First-principles data

Q: What does DFT-HSE06 give for an ultrathin sheet of molybdenum sulfide selenide?
A: The computed band gap is 2.0 eV.

Task: estimate the HSE06@PBE result for NaSbSe2 (R-3m).
Answer: computed Eg^dir 1.433 eV
When NaSbSe2 (Fm-3m) is measured, the band gap is 1.3 eV (298 K, approximate).

Task: estimate the DFT-PBE result for cubic aluminum gallium phosphide Al3GaP4 (No. 215).
Answer: bulk elastic modulus 81 GPa

Task: estimate the DFT-PBE result for orthorhombic CsCdF2I (No. 47).
Answer: volume 28 Å³/atom

Q: What does PET-MAD-S 1.6 (machine-learned potential) give for orthorhombic intermetallic AuSn4 (No. 68)?
A: The enthalpy of formation is 0.0 eV per atom.
Experimentally, AuSn4 (phase not stated) has a formation enthalpy of -9.25 kcal/mol (298.15 K).

Q: What does TPSS give for tetragonal intermetallic TiWRh2 (No. 123)?
A: The average DOS within approximately ±0.2 eV of the Fermi level is 0.870 states/eV per atom and the ⟨vF⟩ is 3.940 10⁵ m/s.

Task: estimate the PET-MAD-S 1.6 (machine-learned potential) result for rhombohedral SrCu4CTe (No. 160) (remark: without LO-TO splitting).
Answer: highest Γ-point phonon frequency 552 cm-1

Task: estimate the DFT-r2SCAN result for monoclinic InAlB2N4 (No. 6) ((010)-plane biaxial strain: +3%).
Answer: a-axis lattice constant 5.135 Å, length of lattice vector b 2.734 Å, unit-cell parameter c 6.302 Å, mass per unit volume 4.215 g cm⁻³, mean distance to the closest neighbouring atom 1.638 Å and shortest B–X distance (X in the first shell) 1.482 Å

Task: estimate the vdW-DF-cx result for WReO6 (P4/mmm) (at 3 GPa).
Answer: volume 14 Å³/atom

Task: estimate the MS2 result for an ultrathin sheet of Ga2SeS (+4.5% in-plane biaxial strain).
Answer: computed band gap 1.8 eV

Q: What does DFT-PBEsol give for trigonal Pt6GeSi2 (No. 157)?
A: The a-axis lattice constant is 6.602 Å.

Task: estimate the HSE06@PBE result for rhombohedral indium aluminum antimonide InAlSb2 (No. 160) (at 0.5 gigapascals).
Answer: computed Eg^dir 0.857 eV

Q: What does PET-OMat-S (machine-learned potential) give for orthorhombic zirconium tantalum titanium silicide ZrTa2TiSi4 (No. 47)?
A: The volume is 16 Å³/atom.

Task: estimate the TPSS result for Sr3Zr2SnO9 (P4/mmm).
Answer: volume 14 Å³/atom

Q: What does LDA+U give for tetragonal zinc tin oxide ZnSnO2 (No. 99)?
A: The computed Eg^dir is 1.783 eV.

Q: What does DFT-PBE give for orthorhombic Ti3GeO8 (No. 65) ((010)-plane biaxial strain: +2.4%)?
A: The volume is 11 Å³/atom.

Task: estimate the MACE-MPA-0+D3(BJ) (machine-learned potential) result for Mo2SSe2Te (P3m1) (-0.8% biaxial strain in the (0001) plane).
Answer: volume 20 Å³/atom

Task: estimate the DFT-PBE result for monoclinic PdNi3SiGe3 (No. 6) (remark: doubtful: it includes the strain energy of another functional's geometry).
Answer: enthalpy of formation -0.3 eV per atom

Task: estimate the DFT-PBEsol result for KRbBi2F8 (P2/m).
Answer: shear modulus (VRH average) 22.38 GPa and Young's modulus (Voigt–Reuss–Hill average) 57.95 GPa

Task: estimate the r2SCAN+D3(BJ) result for trigonal Hg2Mg4Se3Te3 (No. 156) (remark: without LO-TO splitting).
Answer: highest Γ-point phonon frequency 311 cm-1

Q: What does DFT-PBE give for cubic zinc hafnium fluoride ZnHfF6 (No. 225) ((110)-plane biaxial strain: -1.2%)?
A: The mass per unit volume is 4.466 g cm⁻³, the mean distance to the closest neighbouring atom is 2.013 Å, the shortest Zn–X distance (X in the first shell) is 2.009 Å, the distance from Zn to its farthest first-shell neighbor is 2.053 Å and the out-of-plane strain normal to (110) is 1.249 %.

Q: What does WC give for cadmium telluride ((001)-plane biaxial strain: +2.4%)?
A: The computed Eg^dir is 0.483 eV.
As measured, unstrained CdTe (sphalerite, F-43m) has a band gap of 1.5 eV (at Γ).

Q: What does DFT (LDA) give for monoclinic Ge3Sn (No. 12)?
A: The average DOS within approximately ±0.2 eV of the Fermi level is 0.059 states/eV per atom.

Task: estimate the DFT-r2SCAN result for monoclinic Sn3Ge3N8 (No. 5) (uniaxial strain ε = +0.5% along [100]).
Answer: CBM effective mass 0.14 m0